First-principles data

## ZnO doped with lithium (10^16.3 cm⁻³) and bismuth (10^16 cm⁻³) at a growth temperature of 600 °C and an anion share of 1
VASP (PBEsol with hybrid band edges) results
Fermi level at 300 K: 1.09 eV
acceptor level: 0.400 eV
log10 of the solubility per cm³: 17.84
supersaturation: -0.177 eV

## GeO2 doped with aluminum (10^15.3 cm⁻³) and silicon (10^17.8 cm⁻³) and annealed at 950 °C following growth at 950 °C in 10^0 bar of hydrogen with anion share 1
Our DFT code (r²SCAN) results
remark: hydrogen from H2 or its compound with the anion, whichever gives it the lower chemical potential
Fermi level at 300 K: 0.257 eV
acceptor level: 0.112 eV
log10 of the solubility per cm³: 20.38
supersaturation: -0.184 eV

## GaN, doped with 10^16 cm⁻³ Mg, grown at 1300 °C with anion share 0
Our DFT code (r²SCAN) results
Fermi level at 300 K: 1.98 eV
acceptor level: 0.218 eV